Calculations on Y2P4O13 in C2221 with DFT-r2SCAN yield a highest phonon frequency of 1345 cm-1, a highest longitudinal phonon frequency at gamma of 1345 cm-1, a mean phonon frequency of 512 cm-1, a Debye temperature of the mean phonon frequency of 982 K, a widest phonon gap of 136 cm-1 and a zero point energy of 95.2 meV/atom.

Calculations on tetragonal ZrF4 (zirconium tetrafluoride) in No. 84 with DFT-r2SCAN yield a highest phonon frequency of 644 cm-1, a highest longitudinal phonon frequency at gamma of 644 cm-1, a mean phonon frequency of 305 cm-1, a Debye temperature of the mean phonon frequency of 586 K, a widest phonon gap of 45 cm-1 and a zero point energy of 56.8 meV/atom.

With DFT-r2SCAN, we obtain for La2O2S in P63/mmc a highest phonon frequency of 517 cm-1, a mean phonon frequency of 234 cm-1, a Debye temperature of the mean phonon frequency of 449 K, a widest phonon gap of 0 cm-1, a zero point energy of 43.6 meV/atom and an isochoric specific heat at 298 K of 0.322 J/(g K).

With r2SCAN+rVV10, we obtain for LaMg3As3 in R-3 a highest phonon frequency of 325 cm-1, a highest longitudinal phonon frequency at gamma of 315 cm-1, a mean phonon frequency of 179 cm-1, a Debye temperature of the mean phonon frequency of 344 K, a widest phonon gap of 9 cm-1 and a zero point energy of 33.4 meV/atom.

Calculations on monoclinic Dy4Te3S4 in No. 12 with r2SCAN+rVV10 yield a highest phonon frequency of 333 cm-1.

With DFT-r2SCAN, we obtain for wollastonite-2M (calcium metasilicate) a highest phonon frequency of 1135 cm-1, a highest longitudinal phonon frequency at gamma of 1135 cm-1, a mean phonon frequency of 458 cm-1, a Debye temperature of the mean phonon frequency of 879 K, a widest phonon gap of 153 cm-1 and a zero point energy of 85.2 meV/atom. Measurements on CaSiO3 (wollastonite, P-1) find a Debye temperature of 594 K (from elastic constants).

Calculations on tetragonal ZnCr5S8 in No. 119 with DFT-r2SCAN (remark: may be too low, without LO-TO splitting) yield a highest phonon frequency of 383 cm-1.

With DFT-r2SCAN, we obtain for monoclinic CrTiVSe4 in No. 8 a highest phonon frequency of 314 cm-1, a highest longitudinal phonon frequency at gamma of 310 cm-1, a mean phonon frequency of 178 cm-1, a Debye temperature of the mean phonon frequency of 341 K, a widest phonon gap of 0 cm-1 and a zero point energy of 33.1 meV/atom.

With r2SCAN+rVV10, we obtain for monoclinic TlGaI4 in No. 14 a highest phonon frequency of 231 cm-1, a highest longitudinal phonon frequency at gamma of 231 cm-1, a mean phonon frequency of 83 cm-1, a Debye temperature of the mean phonon frequency of 160 K, a widest phonon gap of 70 cm-1 and a zero point energy of 15.5 meV/atom.

Calculations on tetragonal CsBrF in No. 139 with r2SCAN+rVV10 yield a highest phonon frequency of 304 cm-1, a highest longitudinal phonon frequency at gamma of 287 cm-1, a mean phonon frequency of 115 cm-1, a Debye temperature of the mean phonon frequency of 221 K, a widest phonon gap of 26 cm-1 and a zero point energy of 21.5 meV/atom.

Calculations on tetragonal PtVO4 in No. 109 with DFT-r2SCAN yield a highest phonon frequency of 766 cm-1, a mean phonon frequency of 416 cm-1, a Debye temperature of the mean phonon frequency of 797 K, a widest phonon gap of 22 cm-1, a zero point energy of 77.3 meV/atom and an isochoric specific heat at 298 K of 0.342 J/(g K).

Calculations on cubic RbMgBO3 in No. 198 with DFT-r2SCAN yield a highest phonon frequency of 1391 cm-1, a highest longitudinal phonon frequency at gamma of 1391 cm-1, a mean phonon frequency of 453 cm-1, a Debye temperature of the mean phonon frequency of 869 K, a widest phonon gap of 366 cm-1 and a zero point energy of 84.3 meV/atom.